| Crystal | Symmetry | Functional | Remark | Result |
|---|---|---|---|---|
| LaIrAl | Pbcm | r2SCAN meta-GGA | - | mean Bader basin volume (La) 22.4 Å³; mean Bader basin volume (Ir) 32.2 Å³; mean Bader basin volume (Al) 10.0 Å³ |
| MnAgAuZn | F-43m | r2SCAN meta-GGA | - | reflectance (450 nm) 37 %; reflectance (550 nm) 72 %; reflectance (633 nm) 84 %; reflectance (650 nm) 85 % |
| Sr11In7 | Fm-3m | r2SCAN meta-GGA | metallic, and in good metals electrons carry most of the heat | bulk over shear modulus 1.54; longitudinal sound speed 3.40 km/s; transverse sound speed 2.00 km/s; mean sound speed 2.22 km/s; Debye temperature 194 K; minimum lattice thermal conductivity 0.36 W/(m K) |
| Ti2Mo4Si5 | Ibam | r2SCAN meta-GGA | - | volume 14.4 Å³/atom |
| Rb2ZrTe3 | C2/c | r2SCAN+rVV10 | - | quadrupole coupling size (Zr) 10.7 MHz; highest NQR line (Zr) 3.15 MHz |
| VRh3Zn2 | P4/mmm | r2SCAN meta-GGA | - | volume 13.4 Å³/atom |
| Hg2GeS | R3m | r2SCAN+rVV10 | - | electron effective mass 0.19 m_e |
| Ca3TeSe2 | P-3m1 | r2SCAN+rVV10 | - | hole mass (in the ab plane) 0.57 m_e; hole mass (along c) 1.8 m_e |
| TaRuBe | P-62m | r2SCAN meta-GGA | - | colour CIELAB (L*) 80; colour CIELAB (a*) -1; colour CIELAB (b*) 3; colour CIELAB (C*) 3 |
| Y2Ir4CuGa3 | P-4m2 | r2SCAN meta-GGA | - | colour CIELAB (L*) 79; colour CIELAB (a*) 0.00; colour CIELAB (b*) 2; colour CIELAB (C*) 2 |
| Y6ReO12 | R-3 | r2SCAN meta-GGA | - | field gradient Vzz (Y) -13.2 ×10²¹ V/m²; field gradient's asymmetry (Y) 0.39; field gradient Vzz (Re) -20.3 ×10²¹ V/m²; field gradient's asymmetry (Re) 0.00; quadrupole coupling size (Re) 952 MHz; highest NQR line (Re) 286 MHz |
| SrNiCuIn | R3m | r2SCAN meta-GGA | - | quadrupole coupling size (Ni) 15.7 MHz; highest NQR line (Ni) 7.85 MHz; field gradient Vzz (Cu) 6.56 ×10²¹ V/m²; field gradient's asymmetry (Cu) 0.00; quadrupole coupling size (Cu) 34.9 MHz; highest NQR line (Cu) 17.5 MHz |
| Sr2AlGe | Amm2 | r2SCAN meta-GGA | - | nearest neighbours (Al–Ge) 2.63 Å; nearest neighbours (Sr–Ge) 3.34 Å; nearest neighbours (Sr–Al) 3.37 Å |
| TiNi4Zn3 | Pmma | r2SCAN meta-GGA | - | resistivity times mean free path along worst axis 31.9 ×10⁻¹⁶ Ω m² |
| Y2MgAu4Zn3 | P-4m2 | r2SCAN meta-GGA | - | states at the Fermi level per eV per atom of its element (Y 4d) 1.01; states at the Fermi level per eV per atom of its element (Au 5d) 0.075; states at the Fermi level per eV per atom of its element (Zn 3d) 0.008 |
| Mg4IrPtGe2 | P-6m2 | r2SCAN meta-GGA | - | shear modulus 63.8 GPa; Young's modulus 160 GPa; Poisson ratio 0.25; density 7.51 g/cm³; hydrostatic bulk modulus 102 GPa; universal anisotropy index 0.29 |
| Mn3SnBr8 | R-3m | r2SCAN+U+rVV10 | - | formation energy -1.12 eV/atom |
| BaCrSeO6 | C2 | r2SCAN meta-GGA | - | electron effective mass 20.00 m_e |
| ZrPt2Au | I-4m2 | r2SCAN meta-GGA | - | colour CIELAB (L*) 77; colour CIELAB (a*) -2; colour CIELAB (b*) -1; colour CIELAB (C*) 2 |
| LiGdNiPb | F-43m | r2SCAN meta-GGA | - | electrons per atom (filled shells, Gd 5d) 2.5; band centre from the valence band top (filled shells, Gd 5d) -2.01 eV; electrons per atom (filled shells, Gd 4f) 7.1; band centre from the valence band top (filled shells, Gd 4f) -5.15 eV; electrons per atom (filled shells, Ni 3d) 8.9; band centre from the valence band top (filled shells, Ni 3d) -1.51 eV |
| Y2ZnSn | P21/m | r2SCAN meta-GGA | - | mean Bader charge (Y) 1.56 e; mean Bader charge (Zn) -1.35 e; mean Bader charge (Sn) -1.77 e |
| SnNbF7 | P21/m | r2SCAN+rVV10 | - | mean Bader basin volume (Sn) 18.9 Å³; mean Bader basin volume (Nb) 8.5 Å³; mean Bader basin volume (F) 13.1 Å³ |
| SrPd3Bi2 | C2/m | r2SCAN meta-GGA | - | interband ε2 (0.5 eV) 51; interband ε2 (0.75 eV) 35; interband ε2 (1 eV) 23; interband ε2 (1.25 eV) 25; interband ε2 (1.5 eV) 18; interband ε2 (2 eV) 13 |
| CaPd5Au7 | Imm2 | r2SCAN meta-GGA | - | volume 17.9 Å³/atom |